Simulation summary

## S substituting for Al at the coincidence interface of Al3Sc(111) with Ta-terminated WC-type TaN(0001), one solute atom per 0.87 nm², matched at 1:4 surface cells, rotated by 0°, TaN strained by -1.6% and -1.6%
r2SCAN results
remark: not checked against measurements; an idealized interface, with no sites tried inside the TaN; the host has moments that may be an artifact; the conductor would break within itself first
free-surface segregation energy from a substitutional site in bulk Al3Sc (negative if bound), solute on the Al3Sc fracture surface: -1.91 eV